| Crystal | Symmetry | Theory | Result |
|---|---|---|---|
| YFeO2 | R-3m | r2SCAN+U | energy by which FM order is favored over the best competing order -22.7 meV per magnetic atom |
| minrecordite (CaZn(CO3)2) | - | HSE06 | theoretical electronic band gap 6.2 eV |
| FeRuPt6 | Pm-3m | r2SCAN | theoretical electronic band gap 0.0 eV |
| Cu2BH3S4 | P1 | HSEsol | mean atomic volume 13 A^3/atom |